{"compound": "adsorbate-free anatase TiO2(101)", "system": "ordered monolayer of the carboxylic acid C11H5F17O2 (R-COOH → RCOO* + H*, R = 1H,1H,2H,2H-perfluorodecyl, H* on a surface anion), areal density 2.58 nm⁻², 1-molecule supercell", "method": "rev-vdW-DF2", "remark": "this kind of calculation missed its lab check; such changes were mostly too negative", "coating-induced work function change Δφ from the vacuum level shift under flat-band conditions [eV]": -0.58}
{"compound": "pristine m-HfO2(-111)", "system": "ordered monolayer of the phosphonic acid C6H6F9O3P (R-PO(OH)2 → RPO3H* + H*, R = 1H,1H,2H,2H-perfluorohexyl, H* on a surface anion), areal density 3.44 nm⁻², 3-molecule supercell", "method": "rev-vdW-DF2", "remark": "this kind of calculation missed its lab check; such changes were mostly too negative", "coating-induced work function change Δφ from the vacuum level shift under flat-band conditions [eV]": 0.07}
{"compound": "β-Si3N4(0001) with 6.0 OH and 6.0 NH per nm²", "system": "ordered monolayer of the aminosilane C16H37NSi (O-H* + R-SiMe2(NMe2) → O-SiMe2R* + HNMe2, R = dodecyl), 2 molecules per nm², 1 per cell", "method": "rev-vdW-DF2", "remark": "this kind of calculation missed its lab check; such changes were mostly too negative", "coating-induced work function change Δφ from the vacuum level shift under flat-band conditions [eV]": -1.13}
{"compound": "pristine Mo(110)", "system": "ordered monolayer of the phosphonic acid C6H7O3P (R-PO(OH)2 → RPO3* + H2, R = phenyl), areal density 4.09 nm⁻², 2-molecule supercell", "method": "BEEF-vdW on rev-vdW-DF2 geometries", "remark": "this kind of calculation missed its lab check; such changes were mostly too negative", "work function shift relative to the uncoated surface [eV]": -1.49}
{"compound": "pristine Cu(111)", "system": "ordered monolayer of the carboxylic acid C19H38O2 (R-COOH → RCOO* + ½ H2, R = octadecyl), areal density 4.55 nm⁻², 1-molecule supercell", "method": "r²SCAN+rVV10 on rev-vdW-DF2 geometries", "remark": "this kind of calculation missed its lab check; such changes were mostly too negative", "work function shift relative to the uncoated surface [eV]": -1.20}
{"compound": "bare (0001) surface of α-Al2O3", "system": "ordered monolayer of the carboxylic acid C13H10O2 (R-COOH → RCOO* + H*, R = biphenyl-4-yl, H* on a surface anion), areal density 3.41 nm⁻², 2-molecule supercell", "method": "optB88-vdW on rev-vdW-DF2 geometries", "remark": "this kind of calculation missed its lab check; such changes were mostly too negative", "coating-induced work function change Δφ from the vacuum level shift under flat-band conditions [eV]": -1.34}
{"compound": "(111)-oriented silicon passivated with one hydrogen atom on each topmost atom", "system": "ordered monolayer of the alkene C4H8 (Si-H* + R-CH=CH2 → Si-CH2CH2R*, R = ethyl), areal density 3.91 nm⁻², 2-molecule supercell", "method": "rev-vdW-DF2", "remark": "this kind of calculation missed its lab check; such changes were mostly too negative", "coating-induced work function change Δφ from the vacuum level shift under flat-band conditions [eV]": -0.72}
{"compound": "pristine m-WO3(001)", "system": "ordered monolayer of the thiol C6H5F9S (R-SH → RS* + H*, R = 1H,1H,2H,2H-perfluorohexyl, H* on a surface anion), areal density 1.84 nm⁻², 1-molecule supercell", "method": "optB88-vdW on rev-vdW-DF2 geometries", "remark": "this kind of calculation missed its lab check; such changes were mostly too negative; protons moved, so the layer isn't quite the equation's product", "coating-induced work function change Δφ from the vacuum level shift under flat-band conditions [eV]": -0.46}
{"compound": "pristine Ru(0001)", "system": "ordered monolayer of the thiol C11H24S (R-SH → RS* + ½ H2, R = undecyl), areal density 3.97 nm⁻², 1-molecule supercell", "method": "rev-vdW-DF2", "remark": "this kind of calculation missed its lab check; such changes were mostly too negative", "work function shift relative to the uncoated surface [eV]": -2.16}
{"compound": "pristine m-ZrO2(-111)", "system": "ordered monolayer of the amine C8H19N (R-NH2 → RNH2*, R = octyl), areal density 4.51 nm⁻², 2-molecule supercell", "method": "r²SCAN+rVV10 on rev-vdW-DF2 geometries", "remark": "this kind of calculation missed its lab check; such changes were mostly too negative", "coating-induced work function change Δφ from the vacuum level shift under flat-band conditions [eV]": -2.48}
{"compound": "uncoated TiN(100) substrate", "system": "ordered monolayer of the phosphonic acid C8H19O3P (R-PO(OH)2 → RPO3H* + ½ H2, R = octyl), areal density 4.48 nm⁻², 2-molecule supercell", "method": "r²SCAN+rVV10 on rev-vdW-DF2 geometries", "remark": "this kind of calculation missed its lab check; such changes were mostly too negative", "work function shift relative to the uncoated surface [eV]": 0.53}
{"compound": "pristine Ag(111)", "system": "ordered monolayer of the phosphonic acid C10H6F17O3P (R-PO(OH)2 → RPO3H* + ½ H2, R = 1H,1H,2H,2H-perfluorodecyl), areal density 3.47 nm⁻², 1-molecule supercell", "method": "rev-vdW-DF2", "remark": "this kind of calculation missed its lab check; such changes were mostly too negative", "work function shift relative to the uncoated surface [eV]": 1.18}